Computed values

MACE-MPA-0+D3(BJ) (machine-learned potential) predicts that GeSiO4 (Pmn21) has a V/N of 8.7 Å³/atom.